Crystal & Space group & System & Method & Remark & Result & experiment \\
\hline
orthorhombic calcium difluoride(010) surface & - & 5.3 Å thick & r2SCAN meta-GGA & - & CBM depth below vacuum 1.0 eV & - \\
PdPt & - & film with its surfaces parallel to the (101) planes, approximately 14 Å thick, {111} in cubic notation, with cobalt replacing the outermost platinum & DFT (PBEsol) & - & net magnetic moment μ 0.6 μB/atom & - \\
MoHfN2 & P-6m2 & - & DFT (PBE) & - & electronic density of states near the Fermi level (within about 0.2 eV) 0.279 states/eV per atom; Fermi-surface average of vF 2.340 10⁵ m/s & - \\
Ti2S3Se & P3m1 & neutral Ti-site vacancy (next to 6 S), 24-atom host supercell, chemical potentials taken from the elemental phases & DFT-LDA & - & defect formation enthalpy ΔHf 5.7 eV & - \\
GaInSb2 & P3m1 & - & r2SCAN meta-GGA & - & a 4.477 angstrom; lattice parameter c 7.397 angstrom & - \\
tantalum diarsenide (TaAs2) & C2/m & (110)-oriented surface, 9.5 Å thick & PET-OMat-S (machine-learned potential) & - & surface energy γ 1.2 J/m2 & - \\
indium monoantimonide (InSb) & - & film with its surfaces parallel to the (010) planes, thickness ≈ 9 Å & DFT (PBE) & doubtful & electronic density of states near the Fermi level (within about 0.2 eV) 0.371 states/eV per atom & - \\
Al5Ni3 & P4/mmm & neutral interstitial H, supercell of 32 atoms & DFT (PBEsol) & - & electronic density of states near the Fermi level (within about 0.4 eV) 0.332 states/eV per atom & - \\
MnTe & P63/mmc & Al substituting for Mn, 1 in 18 & DFT (PBEsol) & - & electronic density of states near the Fermi level (within about 0.4 eV) 0.427 states/eV per atom; spin polarisation of the electronic states near the Fermi level -2.79 %; total spin magnetic moment of the cell 5.189 μ_B; maximum local spin moment 3.906 μ_B & - \\
η-AuSn4 & Ccce & (001) surface, 6.4 Å film & r2SCAN meta-GGA & - & vacuum work function 4.2 eV & - \\
α-cristobalite silicon(IV) oxide(001) surface & - & 8.8 Å thick & DFT-LDA & doubtful: it includes the strain energy of another functional's geometry & surface energy γ 2.2 J/m2 & SiO2 (phase not stated): mean surface energy = 0.2577 J/m² (powder, filler surface in air, sum of dispersion and polar components, gravimetric wetting measurement) \\
Au2P3 & C2/m & Cd substituting for Au (2-fold site), 1 in 12 & r2SCAN meta-GGA & - & a 5.924 angstrom; unit cell dimension b 14.46 angstrom; lattice parameter c 4.747 angstrom; ⟨dNN⟩ (dopant site, 2-fold coordination) 2.496 angstrom; change in average atomic volume 0.885 % & - \\